- an O vacancy with added H near the interface of amorphous HfO2 on amorphous InGaZn4O7, 1.0 Å into the amorphous HfO2 from interface 1: HISS (remark: one site in one model; the defect moves or rebonds away from this site; a lower structure may be missing; the passivant doesn't stay bonded at the defect; includes a wider rearrangement of the stack; its depth differs with its charge; not checked against measurements) passivation reaction energy (negative if exothermic) exchanging atoms with H2 molecules (Fermi level at mid-gap of amorphous InGaZn4O7) -1.82 eV
- Si on Ga's site with added H near the interface of amorphous Al2O3 on amorphous InGaZnO4, 2.1 Å into the amorphous InGaZnO4 from interface 1: HISS (remark: one site in one model; not checked against measurements) passivation reaction energy (negative if exothermic) exchanging atoms with H2 molecules (Fermi level at mid-gap of amorphous InGaZnO4) -2.68 eV
- Si dangling bond (backed by two N and one O) with added H near the interface of SiO2 on Si3N4, distance from interface 2 into the amorphous Si3N4: 0.7 Å: HSE06 (remark: one site in one model; a lower structure may be missing; not checked against measurements) passivation reaction energy (negative if exothermic) exchanging atoms with H2 molecules (Fermi level at mid-gap of amorphous Si3N4) -1.76 eV
- Si vacancy with added 3 H near the interface of SiO2 on Si(001) (model 3), 3.4 Å from interface 1 on the Si side: HSE06 (remark: one site in one model; a nearby site is lower; a lower state of another sort isn't counted; includes a wider rearrangement of the stack; not checked against measurements) passivation reaction energy (negative if exothermic) exchanging atoms with H2 molecules (Fermi level at mid-gap of Si) -1.89 eV
- Hf on In's site with added H near the interface of amorphous Al2O3 on amorphous In3GaZn2O8, 2.4 Å into the amorphous In3GaZn2O8 from interface 1: HSE06 (remark: one site in one model; not checked against measurements) passivation reaction energy (negative if exothermic) exchanging atoms with H2 molecules (Fermi level at mid-gap of amorphous In3GaZn2O8) -1.88 eV
- Sn_Ga-H complex near the a-HfO2/a-InGaZnO4 interface, distance from interface 1 into the amorphous InGaZnO4: 2.9 Å: HSE06 (remark: one site in one model; not checked against measurements) passivation reaction energy (negative if exothermic) exchanging atoms with H2 molecules (Fermi level at mid-gap of amorphous InGaZnO4) -1.90 eV
- As dangling bond (backed by three Ga) with added H near the interface of HfO2 on GaAs(110), 0.9 Å below interface 1 on the GaAs side, top HfO2/GaAs(110) interface: r2SCAN (remark: one site in one model; a lower structure may be missing; not checked against measurements) passivation reaction energy (negative if exothermic) exchanging atoms with H2 molecules (Fermi level at mid-gap of GaAs) 0.52 eV
- Al_Ga-H complex near the a-HfO2/a-InGa3Zn2O8 interface, distance from interface 1 into the amorphous InGa3Zn2O8: 3.0 Å: HSE06 (remark: one site in one model; not checked against measurements) passivation reaction energy (negative if exothermic) exchanging atoms with H2 molecules (Fermi level at mid-gap of amorphous InGa3Zn2O8) -2.16 eV
- O vacancy with added 2 H near the interface of amorphous SiO2 on amorphous InGaZnO4 (model 2), distance from interface 1 into the amorphous SiO2: 5.7 Å: r2SCAN (remark: one site in one model; the passivant doesn't stay bonded at the defect; includes a wider rearrangement of the stack; its depth differs with its charge; not checked against measurements) passivation reaction energy (negative if exothermic) exchanging atoms with H2 molecules (Fermi level at mid-gap of amorphous InGaZnO4) -0.76 eV
- a C dangling bond (backed by three Si, a C adatom over a second-layer C) with added H near the interface of SiO2 on the polar faces of 4H-SiC, 0.4 Å into the amorphous SiO2 from interface 1, the Si face, (0001), of 4H-SiC against SiO2: HSE06 (remark: one site in one model; a lower structure may be missing; this method missed its lab check) passivation reaction energy (negative if exothermic) exchanging atoms with H2 molecules (Fermi level at mid-gap of 4H-SiC) -1.47 eV
- In dangling bond (backed by two P and one O) with added H near the interface of Al2O3 on In-terminated InP(001), 0.4 Å into InP from interface 1 (cation-terminated top (001) face of InP, in contact with Al2O3): HSE06 (remark: one site in one model; includes a wider rearrangement of the stack; a lower structure may be missing; not checked against measurements) passivation reaction energy (negative if exothermic) exchanging atoms with H2 molecules (Fermi level at mid-gap of InP) 0.16 eV
- Mg_Zn-H complex near the a-Al2O3/a-InGaZn4O7 interface, distance from interface 1 into the amorphous InGaZn4O7: 2.4 Å: HSE06 (remark: one site in one model; not checked against measurements) passivation reaction energy (negative if exothermic) exchanging atoms with H2 molecules (Fermi level at mid-gap of amorphous InGaZn4O7) -1.67 eV
- an O vacancy with added H near the interface of amorphous HfO2 on amorphous In2O3, 2.0 Å into the amorphous HfO2 from interface 1: HISS (remark: one site in one model; a lower structure may be missing; the passivant doesn't stay bonded at the defect; not checked against measurements) passivation reaction energy (negative if exothermic) exchanging atoms with H2 molecules (Fermi level at mid-gap of amorphous In2O3) -2.78 eV
- O-deficient site (V_O) with added H close to the a-Al2O3/a-InGa3Zn2O8 interface, distance from interface 1 into the amorphous InGa3Zn2O8: 2.6 Å: HSE06 (remark: one site in one model; includes a wider rearrangement of the stack; a lower structure may be missing; the passivant doesn't stay bonded at the defect; not checked against measurements) passivation reaction energy (negative if exothermic) exchanging atoms with H2 molecules (Fermi level at mid-gap of amorphous InGa3Zn2O8) -1.53 eV
- an O vacancy with added 2 H near the interface of amorphous Al2O3 on bixbyite In2O3(001), 4.7 Å into the bixbyite In2O3 from interface 1: HISS (remark: one site in one model; the passivant doesn't stay bonded at the defect; not checked against measurements) passivation reaction energy (negative if exothermic) exchanging atoms with H2 molecules (Fermi level at mid-gap of bixbyite In2O3) -2.23 eV
- O-deficient site (V_O) with added H close to the a-HfO2/a-In3GaZn2O8 interface, distance from interface 1 into the amorphous In3GaZn2O8: 2.9 Å: HSE06 (remark: one site in one model; includes a wider rearrangement of the stack; a lower structure may be missing; the passivant doesn't stay bonded at the defect; its depth differs with its charge; not checked against measurements) passivation reaction energy (negative if exothermic) exchanging atoms with H2 molecules (Fermi level at mid-gap of amorphous In3GaZn2O8) -1.54 eV
- In dangling bond (backed by two As and one O) with added H near the interface of HfO2 on In-terminated InAs(001), 0.2 Å into InAs from interface 1 (cation-terminated top (001) face of InAs, in contact with HfO2): HSE06 (remark: one site in one model; a lower structure may be missing; not checked against measurements) passivation reaction energy (negative if exothermic) exchanging atoms with H2 molecules (Fermi level at mid-gap of InAs) 0.57 eV
- Ge dangling bond (backed by three O) with added H near the interface of nitrided GeO2 on Ge(001), distance from interface 1 into the amorphous GeO2: 5.1 Å: HSE06 (remark: one site in one model; the defect moves or rebonds away from this site; a lower structure may be missing; not checked against measurements) passivation reaction energy (negative if exothermic) exchanging atoms with H2 molecules (Fermi level at mid-gap of Ge) -1.27 eV
- dangling bond on twofold Hf-coordinated O with H added near the interface between amorphous HfO2 and a WSe2 monolayer, distance from interface 2 into the amorphous HfO2: 1.4 Å: HISS (remark: one site in one model; a lower structure may be missing; not checked against measurements) passivation reaction energy (negative if exothermic) exchanging atoms with H2 molecules (Fermi level at mid-gap of monolayer WSe2) -0.66 eV